Simulation summary

bare Ru(0001) surface, reaction HfCl4 → HfCl3* + Cl* at a full inhibitor layer of (dimethylamino)dimethyl(3,3,3-trifluoropropyl)silane (bound by SiMe2(C2H4CF3)(NMe2) → SiC7H15NF3* + ½ H2; 1.9 per nm²), less one molecule per cell,, 1.57 nm² supercell / r2SCAN+rVV10 (remark: an unconfirmed saddle; the inhibitors move aside, over an unknown barrier) / Bader charge of the reacting Hf atom at the transition state 1.98 e / Bader charge of the reacting Cl atom at the transition state -0.52 e